When Pb incorporated on the Fe sublattice in CoCrFeO4 (space group Imma) (1 in every 4 substituted) is calculated with PBEsol (remark: not the ground state; doubtful), the substitution energy E_sub is 1.33 eV.

We ran r2SCAN on Ga incorporated on the Al sublattice (site 1 of 3) in MgLa2Zn3Al4 (space group C222) (1 in every 12 substituted) and found that its substitution energy E_sub is -0.08 eV.

We ran HSE06 on K2Sb2STe2Se (space group P1) and found that its E_f is -0.66 eV atom⁻¹.

When Bi5SbSe3Te6 (space group Cm) is calculated with SCAN+rVV10, the hole conductivity effective mass (directional harmonic mean) is 0.199 m_0.

When the (10-10) surface of Rh5Co (space group P-3m1) (4.6 Å film) is calculated with r2SCAN, the magnetic moment per atom is 1.23 μB per atom.

When P incorporated on the S sublattice in Na2BeS2 (space group C2/c) (1 in every 12 substituted) is calculated with HSE06, the theoretical largest eigenvalue gap in the neighborhood of the Fermi level is 2.428 eV, the theoretical highest occupied to lowest unoccupied eigenvalue gap is 1.593 eV, the net spin magnetisation per cell is 1 μB and the maximum local spin moment is 0.330 μB.

We ran HSE06 on a neutral Cd-on-Hg antisite defect (site 1 of 2) in Cd2Hg2ZnS5 (space group Cm) (relative to the pure elements, supercell of 50 atoms) (remark: doubtful: it includes the strain energy of another functional's geometry) and found that its E_form is -1.08 eV.

When NbAuAl(11-20) (space group P-6m2) (film thickness 13.1 Å) is calculated with r2SCAN, the ⟨dNN⟩ is 2.640 Å, the z_max − z_min of the slab's atomic positions is 11.18 Å and the minimum interatomic distance is 2.481 Å.

When MnCu2Ga (space group Fm-3m) is calculated with BEEF-vdW, the DOS within ~0.2 eV of EF is 0.324 states/eV per atom, the average electron speed at the Fermi level is 7.559 10⁵ m/s, the degree of spin polarisation around EF is -0.56 % and the maximum local spin moment is 3.444 μB.

We ran PBEsol on a (100) film of Mn2Ga5 (about 9 Å thick, with In for the outermost Ga) and found that its magnetic moment per atom is 0.68 μB per atom.

When the (100) surface of CaPdBN (space group P4/nmm) (5.6 Å film) is calculated with PET-MAD-S 1.6 (machine-learned potential), the surface energy per unit area is 1.36 J m⁻².

We ran r2SCAN+D3(BJ) on a nanosheet of NbMo2S2Se4 (space group Cm) (layer count 2) and found that its DOS within ~0.2 eV of EF is 0.422 states/eV per atom.

We ran HSE06 on Bi3Sb5P6Se2 (space group Cm) (remark: doubtful: it relaxed to a cell whose proportions differ from the given one's by over 8%) and found that its mean atomic volume is 25.6 Å^3/atom.

We ran HSE06 on La3Rh2CuIn3(10-10) (space group P-62m) (film thickness 19.5 Å) and found that its WF is 2.61 eV.

We ran r2SCAN on Cu2CdGeSTe3 (space group Cm) and found that its E_f is -0.28 eV atom⁻¹.

We ran HSE06 on MgZr2Rh(110) (space group P4mm) (film thickness 4.6 Å) (remark: doubtful: it includes the strain energy of another functional's geometry) and found that its surface energy per unit area is 1.52 J m⁻².

We ran PBEsol on Cu3SbSe4 (space group I-42m) and found that its DOS within ~0.4 eV of EF is 0.392 states/eV per atom.

When a nanosheet of indium(II) selenide is calculated with vdW-DF-C09, the electron affinity χ is 4.46 eV.

We ran PBEsol on rock salt lead monotelluride and found that its Voigt–Reuss–Hill shear modulus is 27.25 GPa, its aggregate Young's modulus Y (VRH) is 67.99 GPa, its single-crystal elastic constant C11 is 125.6 GPa, its single-crystal elastic constant C12 is 4.53 GPa, its single-crystal elastic constant C44 is 14.91 GPa and its Voigt-Reuss-Hill Poisson ratio ν_VRH is 0.247. In experiments on PbTe (Fm-3m), the shear modulus is 22 GPa (cubic, polycrystal, 293 K, isotropic average from single-crystal data), the Young's modulus is 54.1 GPa (300 K, from measured sound speeds, ultrasonic pulse-echo), the C11 is 107.5 GPa (single crystal), the C12 is 7.7 GPa (single crystal, 298 K, adiabatic), the C44 is 13 GPa (302 K, ultrasonic pulse-echo) and the Poisson's ratio is 0.26.

We ran PBEsol on the (001) surface of HfNi2Te3 (space group C2/m) (21.3 Å film) and found that its DOS within ~0.2 eV of EF is 0.811 states/eV per atom.

We ran r2SCAN on a neutral vacant W site (site 2 of 2) in TiW2MoAl12 (space group Pmm2) (relative to the pure elements, supercell of 32 atoms) and found that its E_form is 0.81 eV.

We ran r2SCAN on a neutral vacant H site (12-fold site) in Ba2CdH6 (space group I4/mmm) (calculated in a cell of 45 atoms) and found that its theoretical largest eigenvalue gap in the neighborhood of the Fermi level is 1.428 eV and its theoretical highest occupied to lowest unoccupied eigenvalue gap is 0.214 eV.

When a neutral F interstitial in In2AlN2As (space group Imm2) (30-atom cell) is calculated with HSE06, the DOS within ~0.4 eV of EF is 0.078 states/eV per atom.

We ran PBEsol on Rh4Co(10-11) (space group R-3m) (film thickness 6.9 Å) and found that its ⟨dNN⟩ is 2.520 Å, its z_max − z_min of the slab's atomic positions is 5.960 Å and its minimum interatomic distance is 2.451 Å.

We ran r2SCAN on Pd substituting for Ni in Pt2Ni2GeSi (space group P4mm) (1 in 8) and found that its DOS within ~0.4 eV of EF is 0.196 states/eV per atom.

We ran EV93 on the (11-20) surface of LuTlPo2 (space group R-3m) (13.2 Å film) and found that its ionization energy is 3.85 eV.

We ran HSE06 on La4CoCl5(010) (space group C2/m) (film thickness 8.7 Å) and found that its ionization energy is 2.43 eV.

We ran PBEsol on Cd incorporated on the In sublattice in La3Rh2In3 (space group P31m) (1 in every 9 substituted) and found that its substitution energy E_sub is 0.30 eV.

We ran HSE06 on Cs2BrClF12 (space group R-3) and found that its E_f is -1.29 eV atom⁻¹.

When Ca5Au4Ge(110) (space group P4/mmm) (film thickness 5.0 Å) is calculated with r2SCAN+SOC (remark: doubtful), the DOS within ~0.2 eV of EF is 0.517 states/eV per atom.

When Cu2SnP2(11-20) (space group P-3m1) (film thickness 5.7 Å) is calculated with r2SCAN, the DOS within ~0.2 eV of EF is 0.543 states/eV per atom.

We ran PBEsol on TaGaOCl4 (space group C2) and found that its electron band mass is 1.00 m_0.